{"formula": "TiIr₂RhAl₄", "sg": "R-3m", "case": "substitutional Ga on the Al site (Ga_Al) (8-fold site), on 1 of 16 sublattice sites", "xc": "DFT-PBEsol", "remark": "not the ground state; doubtful", "substitution energy [eV]": 0.4}
{"formula": "PtPdIn", "sg": "C2/m", "xc": "r2SCAN+SOC", "DOS within ~0.2 eV of EF [states/eV per atom]": 0.323}
{"formula": "MnFeCo₅", "sg": "P2/m", "xc": "MEAM (force field)", "isotropic aggregate VS [km s⁻¹]": 2.934, "elastic Debye temperature θD [K]": 436.1}
{"formula": "FeNi₆", "sg": "I4/mmm", "xc": "DFT-PBEsol", "net magnetic moment μ [μB per atom]": 0.9}
{"formula": "Au₂Cu", "sg": "Pnma", "xc": "vdW-DF3-opt1", "calculated electronic band gap [eV]": 0.0}
{"formula": "TaPd₃", "sg": "Pmmn", "case": "(100) slab, 9.1 Å thin film", "xc": "HISS", "WF [eV]": 4.7}
{"formula": "TiAl₃", "sg": "I4/mmm", "xc": "MS1", "DOS within ~0.4 eV of EF [states/eV per atom]": 0.366}
{"formula": "C15 NbCr₂", "case": "substitutional Ta on the Cr site (Ta_Cr), on 1 of 16 sublattice sites", "xc": "PET-OMat-S (machine-learned potential)", "substitution energy [eV]": 0.4}